Computed values

PBEsol run on Si4CGe3 (R3m, No. 160), neutral carbon on the silicon site (site 2 of 4), 32-site supercell, all Δμ = 0 relative to the elemental phases finished: defect formation energy = 1.65 eV
optB86b-vdW run on ordered AlTe0.5Se0.5 (R3m, No. 160), neutral interstitial aluminum, 28-site supercell, all Δμ = 0 relative to the elemental phases (remark: doubtful: it includes the strain energy of another functional's geometry) finished: defect formation energy = 1.98 eV
PBEsol run on SnSb2S2Te2 (R-3m, No. 166), neutral tellurium monovacancy, 28-site supercell, all Δμ = 0 relative to the elemental phases finished: defect formation energy = 0.53 eV
PET-MAD-S 1.6 (machine-learned potential) run on HfNb2CN2 (P-3m1, No. 164), neutral niobium monovacancy, 24-site supercell, all Δμ = 0 relative to the elemental phases finished: defect formation energy = 2.30 eV
PET-MAD-S 1.6 (machine-learned potential) run on GeSi2C2Sn (Cm), neutral Ge vacancy, 36-atom cell, from the pure elements finished: defect formation energy = 1.11 eV
PBEsol run on K2TaNbO6 (Pm, No. 6), neutral oxygen monovacancy (site 1 of 5), 30-site supercell, all Δμ = 0 relative to the elemental phases (remark: doubtful) finished: defect formation energy = 5.43 eV
PBE run on Ti2MoIrSi4 (Pm), neutral Ir-on-Mo antisite, 32-atom cell, from the pure elements finished: defect formation energy = -0.53 eV
PBE+D3(BJ) run on Mg2SnGeO6 (R3), neutral Sn vacancy, 40-atom cell, from the pure elements (remark: doubtful: it includes the strain energy of another functional's geometry) finished: defect formation energy = 10.53 eV
SevenNet-l3i5+D3(BJ) (machine-learned potential) run on LaYAl2O6 (R32), neutral Y-on-La antisite, 40-atom cell, from the pure elements finished: defect formation energy = 0.15 eV
PBE run on CdHgZn2S4 (P3m1), neutral Zn-on-Cd antisite, 32-atom cell, from the pure elements finished: defect formation energy = -0.33 eV
LDA run on Cu2GeSe3 (Cc), neutral Se vacancy (site 3 of 3), 36-atom cell, from the pure elements (remark: doubtful: it includes the strain energy of another functional's geometry) finished: defect formation energy = 1.84 eV
r²SCAN run on MnFePtNi (P4mm, No. 99), neutral platinum monovacancy, 32-site supercell, all Δμ = 0 relative to the elemental phases (remark: doubtful: it includes the strain energy of another functional's geometry) finished: defect formation energy = 2.08 eV